Calculated properties

crystal, system, method, remark, ¹⁷O quadrupolar coupling constant C_Q [MHz]
am-InGaZnO₄, "O atom (bonded to 3 In and 1 Ga; 3.18 Å from the defect) at interstitial H (charge -1; as a hydroxyl; nearest metals Zn at 2.5 Å, Zn at 2.6 Å, In at 2.6 Å, In at 2.8 Å and Ga at 2.9 Å)", HSE06 on r2SCAN geometries, "such values missed their lab check; a learned potential made the glass; metals trap two of the electrons, and in HSE06 such forms are almost never as stable as charge +1; includes a lasting rearrangement of the glass; the sign means little, as η is near 1", 2.24